First-principles data

At the r²SCAN level, HfCoAs in F-43m shows a shortest Co–As bond length of 2.50 angstrom and a shortest Hf–Co bond length of 2.50 angstrom.

At the r2SCAN+U+rVV10 level, Rb2NiCl5 in I4mm shows a shortest Ni–Cl bond length of 2.23 angstrom and a shortest Rb–Cl bond length of 3.38 angstrom.

According to r²SCAN, Ni4ScBaP4 in P4/mmm has a shortest Ni–P bond length of 2.22 angstrom, a shortest Sc–P bond length of 2.91 angstrom and a shortest Ba–P bond length of 3.32 angstrom.

According to r²SCAN, GaRu4Zr3 in R-3m has a shortest Zr–Ru bond length of 2.67 angstrom and a shortest Ru–Ga bond length of 2.76 angstrom.

At the r2SCAN+rVV10 level, C12H6N4 in P-1 shows a shortest C–H bond length of 1.08 angstrom, a shortest C–N bond length of 1.16 angstrom and a first-neighbor distance r(C–C) of 1.38 angstrom.

At the r²SCAN level, InZrHf2B in P4/mmm shows a shortest Hf–B bond length of 2.29 angstrom, a shortest Zr–B bond length of 2.32 angstrom and a shortest Zr–In bond length of 3.24 angstrom.

According to r²SCAN, Sn3MgSc5 in P6_3/mcm has a shortest Sc–Sn bond length of 2.93 angstrom, a shortest Sc–Mg bond length of 3.01 angstrom and a first-neighbor distance r(Sc–Sc) of 3.09 angstrom.

According to r²SCAN, InMnY4 in C2/m has a first-neighbor distance r(Mn–Mn) of 2.44 angstrom, a shortest Y–Mn bond length of 2.88 angstrom and a shortest Y–In bond length of 3.20 angstrom.

According to r²SCAN, ZnSr2Ba in P4mm has a shortest Sr–Zn bond length of 3.39 angstrom, a shortest Ba–Zn bond length of 3.52 angstrom and a first-neighbor distance r(Sr–Sr) of 4.09 angstrom.

At the r²SCAN level, MgMnAu6 in C2/m shows a first-neighbor distance r(Au–Au) of 2.87 angstrom, a shortest Mn–Au bond length of 2.88 angstrom and a shortest Mg–Au bond length of 2.89 angstrom.

At the r²SCAN level, Sr2Pt6AlB in R-3m shows a shortest Pt–B bond length of 2.12 angstrom, a shortest Pt–Al bond length of 2.55 angstrom and a shortest Sr–Pt bond length of 3.12 angstrom.

According to r²SCAN, MgSc2O in R3m has a shortest Sc–O bond length of 2.21 angstrom and a first-neighbor distance r(Mg–Mg) of 3.22 angstrom.